* aqueous-phase rupture of the Ge–Si linkage in Ge(SiH3)3-SiH3, a cluster mimicking SiGe, by OH⁻ in the presence of N(CH3)4⁺, microsolvated by 3 additional H2O, c(preassociated etchant) = 1 mol/L, direct path without an adduct: B3LYP-D4/C-PCM (remark: this method missed its lab check; ωB97M-V's barriers for Ge and SiGe are far above those from measured etch rates) Gibbs free energy increase at 25 °C between the two points that define the ωB97M-V barrier 130.4 kJ/mol